Simulation summary

Crystal  Space group  Functional  Result
grossular (Ca₃Al₂Si₃O₁₂)  -  HSE06  computed smallest direct gap 7.07 eV
TlScTe2  R-3m  HSE06  computed smallest direct gap 1.08 eV; computed Eg^SOC 0.35 eV